Computed values

[DFT (r2SCAN)] Ca6In2N (Fm-3m, cubic) (remark: elastically unstable): stiffness coefficient c11 = 30.9 GPa, stiffness coefficient c12 = 36.6 GPa, stiffness coefficient c44 = 33.0 GPa
[r2SCAN+U] Br6NaU (C2, monoclinic): hole mass along the b-axis = 2.2 m0, m*h (6° off [101]) = 2.4 m0, m*h (6° off [10−1]) = 22 m0